Computed values

a vacuum-separated Hf0.5Zr0.5O2 (001) slab containing 6 cation planes and constructed from the antipolar orthorhombic structure (space group Pbca) (indexed on a 10.0 × 5.2 × 5.1 Å cell, Hf and Zr in alternate planes, at +1.5% biaxial strain, bare) was studied in r2SCAN+rVV10 (remark: not checked against measurements; it may have no barrier to the lower form; only metastable), where its polar displacement of the cations relative to the anions in the film's middle (in-plane magnitude) equals 0.043 Å and its polar displacement of the cations relative to the anions in the film's middle (out-of-plane magnitude) equals 0.000 Å.